DFT-PBEsol predicts that Ce<sub>2</sub>Pd<sub>2</sub>In in P4/mbm, tetragonal has a lattice constant a of 7.680 Å, a lattice constant c of 3.765 Å, a density of 9.091 g/cm³, a mean distance to the nearest neighbour of 2.865 Å and a shortest distance between two atoms of 2.816 Å.
DFT-r2SCAN predicts that Hg substituting for In in rock-salt InN in Fm-3m (1 in 16) has a lattice constant a of 4.676 Å, a mean distance from the doped site to its 6 nearest neighbours of 2.432 Å and a change in volume per atom of 0.878 %.
DFT-r2SCAN predicts that CuO in I4/m, tetragonal has a lattice constant a of 6.825 Å, a lattice constant c of 3.871 Å, a density of 5.860 g/cm³, a mean distance to the nearest neighbour of 1.921 Å and a shortest distance between two atoms of 1.921 Å. In experiments on CuO (tenorite, C2/c), the density is 6.4 g/cm³.
DFT-r2SCAN gives Rh incorporated on the Co sublattice (RhCo) in CaCo<sub>2</sub>In<sub>9</sub> in P6/mmm, hexagonal (on 1 of 6 sublattice sites) a lattice constant a of 8.732 Å, a lattice constant c of 4.172 Å, a mean distance from the doped site to its 9 nearest neighbours of 2.775 Å and a change in volume per atom of 0.798 %.
DFT-r2SCAN gives Hf incorporated on the Ti sublattice (HfTi) in Ti<sub>2</sub>GaC MAX phase (on 1 of 16 sublattice sites) a lattice constant a of 3.083 Å, a lattice constant c of 13.39 Å, a mean distance from the doped site to its 3 nearest neighbours of 2.214 Å and a change in volume per atom of 1.246 %.
DFT-r2SCAN predicts that ordered CuIn<sub>0.75</sub>Ga<sub>0.25</sub>O<sub>2</sub> in P2/m, monoclinic has a lattice constant a of 5.587 Å, a lattice constant b of 3.219 Å and a lattice constant c of 11.53 Å.
DFT-PBEsol gives Si substituting for O in GdVO4 in I41/amd (4.17% Si) a lattice constant a of 7.184 Å, a lattice constant c of 6.484 Å, a mean distance from the doped site to its nearest neighbour of 1.762 Å and a change in volume per atom of 2.873 %.
r²SCAN+D3(BJ) predicts that HfZr<sub>2</sub>NbS<sub>8</sub> in C2/m, monoclinic has a lattice constant a of 13.26 Å, a lattice constant b of 3.570 Å, a lattice constant c of 12.43 Å, a density of 4.551 g/cm³, a mean distance to the nearest neighbour of 2.514 Å and a β of the conventional cell of 118.2 °.
DFT-r2SCAN predicts that Pt incorporated on the Ag sublattice (PtAg) in CsRb<sub>2</sub>Ag<sub>3</sub>Bi<sub>2</sub> in R-3m, rhombohedral (on 1 of 12 sublattice sites) has a lattice constant a of 6.516 Å, a lattice constant c of 23.45 Å, a mean distance from the doped site to its 2 nearest neighbours of 2.706 Å and a change in volume per atom of -0.893 %.
DFT-r2SCAN gives Sn incorporated on the Al sublattice (SnAl) (next to 7 Ag and 5 Al) in Ag<sub>5</sub>Al<sub>7</sub> in Cmmm, orthorhombic (x_Sn = 7.14%) a lattice constant a of 5.764 Å, a lattice constant b of 17.59 Å, a lattice constant c of 3.976 Å, a mean distance from the doped site to its 12 nearest neighbours of 2.953 Å and a change in volume per atom of 2.523 %.
DFT-r2SCAN gives Hf incorporated on the Ti sublattice (HfTi) (site 1 of 2) in Ti<sub>2</sub>Si<sub>2</sub>MoC<sub>5</sub> in P3m1, trigonal (on 1 of 8 sublattice sites) a lattice constant a of 3.201 Å, a lattice constant c of 13.61 Å, a mean distance from the doped site to its 4 nearest neighbours of 2.134 Å and a change in volume per atom of 0.960 %.
DFT-r2SCAN predicts that Ca3Ti5SbO12 in Cm (close pair) has a lattice constant a of 9.902 Å, a lattice constant b of 9.351 Å, a lattice constant c of 10.30 Å and a shortest distance between the two Sb atoms of 3.024 Å.
DFT-r2SCAN gives Nb<sub>2</sub>In in I4/mmm, tetragonal a lattice constant a of 3.500 Å and a lattice constant c of 9.471 Å.
DFT-HSE06 predicts that Sb incorporated on the P sublattice (SbP) in LiAuP<sub>2</sub> in C2/m, monoclinic (x_Sb = 3.12%) has a lattice constant a of 9.271 Å, a lattice constant b of 3.279 Å, a lattice constant c of 5.739 Å, a mean distance from the doped site to its 6 nearest neighbours of 2.705 Å and a change in volume per atom of 0.989 %.
DFT-r2SCAN gives Cd incorporated on the Ga sublattice (CdGa) (site 4 of 6) in ordered GaP<sub>0.5</sub>Sb<sub>0.5</sub> in P1, triclinic (on 1 of 12 sublattice sites) a lattice constant a of 4.094 Å, a lattice constant b of 7.166 Å, a lattice constant c of 10.85 Å, a mean distance from the doped site to its 4 nearest neighbours of 2.614 Å and a change in volume per atom of 1.469 %.
DFT-HSE06 gives Sr<sub>2</sub>Cu<sub>2</sub>HfSe<sub>5</sub> in C2/m, monoclinic a lattice constant a of 13.53 Å, a lattice constant b of 4.044 Å, a lattice constant c of 9.700 Å and a β of the conventional cell of 116.7 °.
DFT-r2SCAN predicts that Cu substituting for Ir (site 2 of 3) in Ca2MnIr4P3 in P-4m2 (12.5% Cu) (remark: not the ground state) has a lattice constant a of 4.033 Å, a lattice constant c of 10.03 Å, a mean distance from the doped site to its 4 nearest neighbours of 2.436 Å and a change in volume per atom of -0.018 %.
DFT-r2SCAN predicts that Sn incorporated on the As sublattice (SnAs) (site 2 of 2) in Y<sub>8</sub>GeAs<sub>4</sub>S<sub>3</sub> in R-3m, rhombohedral (on 1 of 8 sublattice sites) has a lattice constant a of 8.157 Å, a lattice constant c of 19.92 Å, a mean distance from the doped site to its 6 nearest neighbours of 2.945 Å and a change in volume per atom of 1.555 %.
DFT-PBEsol predicts that Sc incorporated on the La sublattice (Sc<sub>La</sub>) in LaVO<sub>4</sub> in P2<sub>1</sub>/c, monoclinic (on 1 of 4 sublattice sites) has a lattice constant a of 6.654 Å, a lattice constant b of 7.131 Å, a lattice constant c of 8.052 Å, a mean distance from the doped site to its 9 nearest neighbours of 2.465 Å and a change in volume per atom of -4.411 %.
DFT-r2SCAN predicts that B1 InP has a lattice constant a of 5.496 Å.
DFT-r2SCAN gives Ca substituting for Mg (10-fold site) in Mg5YPt in Cmcm (1 in 30) a lattice constant a of 4.289 Å, a lattice constant b of 10.17 Å, a lattice constant c of 14.33 Å, a mean distance from the doped site to its 10 nearest neighbours of 3.244 Å and a change in volume per atom of 1.388 %.
DFT-PBEsol gives VW<sub>2</sub>Si<sub>6</sub> in Immm, orthorhombic a lattice constant a of 3.184 Å, a lattice constant b of 7.809 Å, a lattice constant c of 9.522 Å, a density of 8.236 g/cm³, a mean distance to the nearest neighbour of 2.569 Å and a shortest distance between two atoms of 2.548 Å.
DFT-r2SCAN gives SrGe<sub>2</sub>O<sub>5</sub> in C2/c, monoclinic a lattice constant a of 6.701 Å, a lattice constant b of 8.995 Å and a lattice constant c of 6.922 Å.
DFT-r2SCAN predicts that ZrNbCN in P4mm, tetragonal has a lattice constant a of 3.215 Å and a lattice constant c of 18.20 Å.
DFT-r2SCAN predicts that La<sub>2</sub>Cu<sub>4</sub>Ge<sub>3</sub>As in P4mm, tetragonal has a lattice constant a of 4.221 Å and a lattice constant c of 10.17 Å.
DFT-PBEsol predicts that Ca2LaGa6 in P-31m has a lattice constant a of 7.352 Å and a lattice constant c of 4.337 Å.
rVV10 predicts that GeNO<sub>2</sub> in Pm, monoclinic has a lattice constant a of 4.976 Å, a lattice constant b of 3.018 Å and a lattice constant c of 8.055 Å.
DFT-r2SCAN gives Ga incorporated on the Mg sublattice (GaMg) in MgO<sub>2</sub> in Pa-3, cubic (on 1 of 16 sublattice sites) a lattice constant a of 4.837 Å, a mean distance from the doped site to its 6 nearest neighbours of 2.005 Å and a change in volume per atom of 0.183 %.
DFT-r2SCAN predicts that CsCl-type RhIn in Pm-3m has a lattice constant a of 3.204 Å, a density of 10.99 g/cm³, a mean distance to the nearest neighbour of 2.775 Å and a mean distance from Rh to its 8 nearest neighbours of 2.775 Å. Experimentally, it has a = 3.2 Å (CsCl type (B2)).
DFT-r2SCAN predicts that Y3NiIn2Ga3 in P-62m has a lattice constant a of 7.131 Å, a lattice constant c of 4.328 Å, a density of 6.658 g/cm³, a mean distance to the nearest neighbour of 2.741 Å and a shortest distance between two atoms of 2.689 Å.
r²SCAN+rVV10 predicts that TiMo<sub>3</sub>Se<sub>2</sub>Te<sub>6</sub> in P3m1, trigonal has a lattice constant a of 3.528 Å and a lattice constant c of 27.65 Å.
r²SCAN+D3(BJ) gives Pb incorporated on the Sn sublattice (PbSn) (next to 6 Se) in TaSn<sub>2</sub>SSe<sub>5</sub> in P3m1, trigonal (on 1 of 8 sublattice sites) a lattice constant a of 3.701 Å, a lattice constant c of 18.51 Å, a mean distance from the doped site to its 6 nearest neighbours of 2.760 Å and a change in volume per atom of 0.573 %.